{"compound": "tetragonal ordered Ba0.5Sr0.5Hf0.5Ti0.5O3", "space_group": "I-4", "method": "PBE0", "remark": "doubtful: it includes the strain energy of another functional's geometry", "mixing energy relative to BaSrHf2O6 and BaSrTi2O6 in the I-42m structure [meV atom⁻¹]": 3.296}